We ran r2SCAN meta-GGA on Ti5Rh6Au (Immm) and found that its reflectance at a wavelength of 450 nm is 55 %, its reflectance at a wavelength of 550 nm is 52 %, its reflectance at a wavelength of 633 nm is 52 % and its reflectance at a wavelength of 650 nm is 53 %.